First-principles data

According to DFT-PBEsol, a Cl substitutional on B (6-fold site) in Ru2B3 (P6_3/mmc) (1 in 24) has an average DOS within approximately ±0.4 eV of the Fermi level of 0.366 states/eV per atom.